Task: estimate the HSE06 result for scheelite-type CaWO4.
Answer: ε_inf 3.45, real part of the refractive index 1.86, double refraction 0.012, optical reflectivity at photon energies below Eg 0.090 and high-frequency polarizability α∞ 8.37 Å³ per formula unit
In the lab, CaWO4 (I41/a) shows an electronic permittivity of 3.5 (single crystal, along c), a refractive index of 1.918 (scheelite, at 589 nm) and a size of the birefringence of 0.016 (scheelite, single crystal, at 589 nm).